First-principles data

| Formula | Space group | System | Theory | Remark | Result |
|---|---|---|---|---|---|
| GaIr4SnU4 | P4/m | - | PBEsol | - | E_f -0.4 eV/atom |
| FeSi2 (iron disilicide) | P4/mmm | - | r2SCAN | - | D(E) averaged from about 0.2 eV below to about 0.2 eV above E_F 0.384 states/eV per atom; avg. Fermi velocity v_F 2.549 10⁵ m/s |
| Ga2Ni2Sr | Cmme | - | r²SCAN+rVV10 | - | D(E) averaged from about 0.4 eV below to about 0.4 eV above E_F 0.582 states/eV per atom |
| Ti2CoAl | R3m | (11-20) surface, 4.3 Å film | r2SCAN | - | magnetization M 0.4 μB per atom |
| CuGa5Ti4 | P4/m | (101)-oriented surface, 13.1 Å thick | HSEsol | - | calculated band gap E_g 0.0 eV |
| IrTa2W2 | I4/mmm | - | HSEsol+SOC | - | D(E) averaged from about 0.4 eV below to about 0.4 eV above E_F 0.554 states/eV per atom |
| As4HfPd4Zr2 | P1 | neutral V_As (site 2 of 4), simulation box of 33 atoms | r2SCAN | - | mean outward relaxation of the nearest neighbours around the defect -0.156 Å; largest displacement of a host atom 0.557 Å |
| Hf3Zr2TaN6 | P3m1 | neutral Hf vacancy (site 3 of 3), 48-atom cell, from the pure elements | SevenNet-l3i5 (machine-learned potential) | - | formation energy 3.1 eV |
| In5P4Sb | Cm | neutral V_In (site 5 of 5), 30-atom cell, chemical potentials of the pure elements | PBEsol | - | formation energy 3.8 eV |
| AlN6Sc4Y | Cm | C_N (next to 1 Al, 3 Sc and 2 Y), 1 in every 12 substituted | WC | doubtful: it includes the strain energy of another functional's geometry | substitution energy 4.5 eV |
| MoS6Se2Ta3 | Imm2 | Nb_Ta (next to 4 S and 2 Se), 1 in every 6 substituted | HISS | - | D(E) averaged from about 0.4 eV below to about 0.4 eV above E_F 0.389 states/eV per atom |
| Hf3S6Te4Zr2 | P1 | neutral V_S (site 4 of 6), 30-atom cell, chemical potentials of the pure elements | rVV10 | doubtful: it relaxed to a cell whose proportions differ from the given one's by over 8% | formation energy 3.8 eV |
| Al4PtRu3 | R-3m | (11-20)-oriented surface, 10.5 Å thick | r²SCAN+SOC | doubtful: it includes the strain energy of another functional's geometry | specific surface energy 2.4 J/m² |
| Sr2Mg5In3 | P-4m2 | neutral In-on-Mg antisite (site 4 of 4), 30-atom cell | r2SCAN | - | D(E) averaged from about 0.4 eV below to about 0.4 eV above E_F 0.420 states/eV per atom |
| SbP (antimony phosphide) | R3m | 2D sheet, number of layers: 2 | rVV10 | - | cleavage energy 0.7 J/m² |
| AlSn4 | - | (001) slab, around 13 Å in thickness | SG4 | doubtful | D(E) averaged from about 0.2 eV below to about 0.2 eV above E_F 0.484 states/eV per atom |
| AgPd2W | P4/mmm | - | AM05 | - | D(E) averaged from about 0.4 eV below to about 0.4 eV above E_F 0.538 states/eV per atom |
| La3Pt2CuIn3 | P31m | Gd substituting for La, 1 in 9 | PBEsol | - | substitution energy -0.1 eV |
| Pt6Cu5Sb | Immm | - | PET-OMat-S (machine-learned potential) | - | E_f -0.2 eV/atom |
| Cu5NiPt2 | Pbam | neutral V_Ni, simulation box of 32 atoms | PBEsol | - | D(E) averaged from about 0.4 eV below to about 0.4 eV above E_F 0.775 states/eV per atom |
| O8Sr3Ta2 | R-3m | - | r2SCAN | - | lowest photon energy hν with α ≥ 10 μm⁻¹ 6.083 eV; R(589 nm) 10.20 %; RI at 589 nm 1.938; imaginary refractive index (589 nm) 0.000; RI at 193 nm 2.973 |
| LaPt3Sb | I4mm | (100)-oriented surface, 8.3 Å thick | HSE06 | - | D(E) averaged from about 0.2 eV below to about 0.2 eV above E_F 0.452 states/eV per atom |
| Ta4W5 | I4/mmm | - | PET-OMAD-S (machine-learned potential) | - | average volume per atom 16 Å^3/atom |
| Si5C | P2/m | neutral Si interstitial, 24-atom cell | TM | - | D(E) averaged from about 0.4 eV below to about 0.4 eV above E_F 0.108 states/eV per atom |
| Cl2NbSe2 | P-1 | 2D sheet, 1 monolayer | vdW-DF3-opt1 | - | CBM depth below vacuum 4.2 eV |
| Al2MgPt4Y | - | (11-20) slab, ca. 9 Å thick, in the ordered crystal's own setting, outermost Mg sites occupied by Zn | HSE06 | - | D(E) averaged from about 0.2 eV below to about 0.2 eV above E_F 0.348 states/eV per atom |
| Li3RuO4 | P2/c | Cl substituting for O (next to 5 Li and 1 Ru), 1 in 16 | LDA | - | calculated E_LUMO − E_HOMO 0.057 eV |
| Au3CuIn2Sn3 | P3m1 | (11-20)-oriented surface, 6.9 Å thick | PET-MAD-S 1.6 (machine-learned potential) | - | specific surface energy 0.7 J/m² |
| Cr4InNiSe8 | F-43m | - | PBEsol | doubtful | cell length a 10.42 Å |
| ZnRe2O8 (zinc perrhenate) | P-3m1 | 2D sheet, 1 monolayer | HSE03 | - | calculated direct gap E_g,dir 5.297 eV |
| YZn4Zr | F-43m | neutral V_Zr, 24-atom cell, chemical potentials of the pure elements | LDA | doubtful: it includes the strain energy of another functional's geometry | formation energy 1.0 eV |
| Mg2SeTe | Cm | Sb_Se (site 2 of 2), 1 in every 12 substituted | LDA | doubtful: it includes the strain energy of another functional's geometry | substitution energy 3.3 eV |